First-principles data

Calculations on the reaction Ru(dmbd)(CO)3* → Ru(CO)3* + dmbd* on Ru(0001) precovered with 10.1 H per nm² (1.59 nm² cell, dmbd: 2,3-dimethylbutadiene) with harmonic transition-state theory on r2SCAN+rVV10//rev-vdW-DF2 (remark: the same calculation in rev-vdW-DF2 missed its lab check on clean surfaces' barriers; the search may have missed a lower arrangement of the layer; a lower path may have been missed; only an estimate, as no saddle converged; may be too fast, as any rise to the separated fragments isn't counted) yield a log10 k_f(200 °C) in s⁻¹ of 3.5, a log10 k_f(300 °C) in s⁻¹ of 5.5, a log10 k_f(400 °C) in s⁻¹ of 6.8 and a log10 of the reactive sticking coefficient at 300 °C, neglecting site blocking by the layer of 0.0.
Calculations on the elementary step SiH₃I* → SiH₂I* + H* at the Ni/Si-terminated (111) surface of NiSi with harmonic transition-state theory on RPBE//rev-vdW-DF2 (remark: DFT didn't follow the whole path; the reactant is unbound in this method, so this means little) yield a log10 k_f(200 °C) in s⁻¹ of 9.1, a log10 k_f(300 °C) in s⁻¹ of 9.5 and a log10 k_f(400 °C) in s⁻¹ of 9.8.